{"formula": "zinc-blende InP", "case": "V_In, defect charge of -3", "xc": "PBEsol (partly with r2SCAN force constants) + T-matrix", "remark": "not checked against measurements; the defect's scattering is probably a little low; a weak resonance can come from the cell's size; the change in the bonds probably reaches beyond the atoms calculated; from a small supercell, whose images affect the defect strongly; a lower structure may have been missed; this charge state may not be the stable one", "phonon-scattering resonance frequency f_res [THz]": 2.8}